First-principles data

SmCu2Sn2(100) surface [P4/nmm, tetragonal], 4.4 Å thick layer
functional: DFT (PBEsol)
magnetic moment: 1.2 μB per atom

cubic Co$_6$BSn$_2$(111) surface [Fm-3m], 8.6 Å film
functional: r2SCAN meta-GGA
remark: doubtful
magnetic moment: 0.8 μB per atom

orthorhombic Co$_2$Ni$_2$GeSi$_3$ [Fmm2]
functional: HSE06 hybrid DFT
magnetic moment: 0.1 μB per atom

MnCoGa [I4mm], (100) surface, 4.4 Å film
functional: r2SCAN meta-GGA
magnetic moment: 1.8 μB per atom